First-principles data

gaseous [In(SiMe3)3]2 by PBE0-D3(BJ) → shortest centre–ligand In–Si bond length 2.598 Å, maximum In-Si distance between the central atom and its ligands 2.848 Å, IAO charge on the central In -0.05 e, Bader partial charge on the In centre 0.33 e, distance between the two central atoms 2.837 Å